[r2SCAN+rVV10] 1L Ga2S2Se (α-In2Se3 prototype, bottom→top S-Ga-Se-Ga-S), coherent polarization switching at fixed lattice, from fourfold-coordinated metal at the bottom and sixfold at the top, s = path length over all atoms (remark: not checked against measurements): relative energy at s = 2.11 Å = 68.3 meV per 5-atom cell